DFT results

We ran MACE-MPA-0 (machine-learned potential) on B20 cobalt monosilicide (space group P2_13, cubic) (ε = +2% along [001], all other strain components zero) and found that its lowest zone-center optical phonon frequency (negative if imaginary) is 159.3 1/cm.
We ran optB88-vdW on ordered W0.5Mo0.5N (space group P-6m2, hexagonal) and found that its mean density of states in a window of roughly ±0.4 eV centred on EF is 0.401 states/eV per atom.
We ran DFT-LDA on Co2NiGe6 (space group P-3m1) (at 12 GPa) and found that its ΔV/V is -6.693 %.
When ordered Si1.5Ge0.5C (space group P3m1, trigonal) (at 4 GPa) is calculated with DFT-LDA, the V/N is 12.4 Å³ per atom.
We ran HSE on MgSiN2 (space group P-6m2) and found that its calculated energy gap is 1.69 eV. In the lab, MgSiN2 (Pna21) shows a band gap of 5.6 eV (X-ray emission and absorption).
We ran HSE06@PBE on ordered Al0.25Ga0.75P (space group P-43m, cubic) ((001) plane strained biaxially by +2.4%, remaining dimensions unchanged) and found that its calculated direct band gap is 2.197 eV.
We ran GFN1-xTB (tight binding) on SnSi7C8 (space group P3m1) and found that its elastic modulus C13 is 83.46 GPa, its elastic modulus C33 is 429.9 GPa, its elastic modulus C44 is 101.5 GPa, its VRH Poisson's ratio is 0.239, its Vickers hardness (empirical model) is 19.18 GPa and its longitudinal sound speed in the polycrystalline material is 10.00 km s⁻¹.
When ordered AlSe0.5S0.5 (space group P-6m2, hexagonal) ((0001) biaxial strain, ε = +2.25%) is calculated with PBE+D3(BJ), the V/N is 23.6 Å³ per atom.
When C1 Fe4 Sn1 Ti2 (space group P4/mmm, tetragonal) (at 10 GPa) is calculated with DFT-LDA, the ΔV/V is -3.640 %.
When cubic perovskite potassium calcium chloride is calculated with GGA-PBE, the ΔEf is -2.23 eV atom⁻¹. When KCaCl3 (orthorhombic, Pnma) is measured, the formation enthalpy is -1244.3 kJ/mol (298 K).
We ran GGA-PBE on wurtzite gallium phosphide ((0001) biaxial strain, ε = +2%) and found that its strain energy is 8.890 meV atom⁻¹ and its mean biaxial stress (tension positive) is 3.430 GPa.
We ran GGA-PBE on Cd4 S1 Se1 Te2 (space group P4/mmm, tetragonal) and found that its V/N is 25.7 Å³ per atom.
We ran GGA-PBE on B1 Fe3 La1 (space group Imma, orthorhombic) and found that its ΔEf is -0.11 eV atom⁻¹.
We ran PBE+D3(BJ) on C1 S2 Ti2 (space group I4/mmm, tetragonal) ((001) biaxial strain, ε = -0.5%) and found that its unit cell dimension a is 4.028 Å, its mass density is 3.459 g/cm3, its average distance from each atom to its closest neighbor is 2.219 Å, its minimum first-shell coordination distance d_min of C is 2.014 Å, its longest C–X distance (X = first-shell neighbor) is 2.014 Å and its perpendicular strain ε⊥ along the (001) normal is 0.570 %.
When Ca1 Ge2 Hf1 Mg1 (space group Cmmm, orthorhombic) ((001) plane strained biaxially by +2%, remaining dimensions unchanged) is calculated with GGA-PBE, the mean density of states in a window of roughly ±0.2 eV centred on EF is 0.318 states/eV per atom, the strain energy is 8.519 meV atom⁻¹ and the mean biaxial stress (tension positive) is 3.066 GPa.
We ran GGA-PBEsol on Pd3PtGe2V2 (space group Pm) and found that its net magnetic moment μ is 0.28 μB/atom.
We ran GGA-PBE on a two-dimensional (2D) nanosheet of Mo1 S2 Se2 W1 (under an in-plane biaxial strain of +2.25%) and found that its electron effective mass is 0.38 mₑ.
We ran GGA-PBE on C1 Cr2 N1 (space group P4/mmm, tetragonal) and found that its bulk modulus B0 is 251 GPa.
When Pb5S3Se2 (space group R-3m) is calculated with GGA-PBEsol, the calculated direct band gap is 0.180 eV.
We ran GW (G0W0 from PBE) on hawleyite (cadmium sulfide) (uniaxial strain ∥ [001]: -2%) and found that its calculated energy gap is 1.88 eV. When unstrained CdS (sphalerite, F-43m) is measured, the band gap is 2.4 eV.
We ran HSE on Li1 Mn2 O3 (space group C2/c, monoclinic) (remark: not the ground state) and found that its net magnetic moment μ is 1.50 μB/atom.
We ran HSE06@PBE on K4SnO4 (potassium orthostannate) (space group P-1, triclinic) and found that its calculated direct band gap is 3.963 eV.
We ran PBE+U on Gd3Rh2Ga2 (space group Pbcm) and found that its unit cell dimension a is 5.634 Å, its cell length b is 7.888 Å and its unit-cell edge length c is 13.75 Å.
When omega-tantalum is calculated with GGA-PBE, the elastic modulus C44 is -5.57 GPa.